glassy Zn2SiO4, reaction Si-O + CH3OH → Si-OCH3 + H-O of one molecule with one Si-O bond, at a 1.66 Å Si–O bond taken as representative, attacked Si coordinated to 4 O, leaving O to 2 Si and 1 Zn at angles of 120° and 121° to the bond, IS with the molecule adjacent | r2SCAN+rVV10 (remark: a learned potential made the glass; other bonds change too) | attacked-Si Bader charge: 3.22 e | AIM charge on the departing oxygen atom: -1.63 e | Bader effective charge of the O atom originating from the molecule: -1.26 e | Bader charge of the transferred hydrogen: 0.65 e